First-principles data

cubic RuCu2Al (F-43m, No. 216) / SevenNet-0 (machine-learned potential) / B0: 167 GPa
tetragonal YZnIn2 (P4/mmm, No. 123) / PET-OMat-S (machine-learned potential) / B0: 54 GPa
trigonal Mg3HgO4 (P3m1, No. 156) / SevenNet-l3i5+D3(BJ) (machine-learned potential) / B0: 105 GPa
monoclinic Ga4TeS3Se2 (Cm, No. 8) / DFT (PBEsol) / B0: 27 GPa
tetragonal CsBe4P3 (P4/mmm, No. 123) / DFT (PBEsol) / B0: 57 GPa
tetragonal Ca2PtSn (P4/mmm, No. 123) / DFT (PBEsol) / B0: 53 GPa
cubic PtPN (P2_13, No. 198) / DFT (PBEsol) / B0: 241 GPa
Ta3Nb (Cmcm) / DFT (PBEsol) / B0: 201 GPa
monoclinic Na2CoSnO4 (P2/m, No. 10) / DFT (PBEsol) / B0: 104 GPa
tetragonal HfMo5Ge2 (P-4m2, No. 115) / DFT (PBEsol) / B0: 230 GPa
orthorhombic BaMgIn2Ge (Imm2, No. 44) / DFT (PBEsol) / B0: 43 GPa
In2AlP2As (P-3m1) / HSE06 hybrid DFT / B0: 88 GPa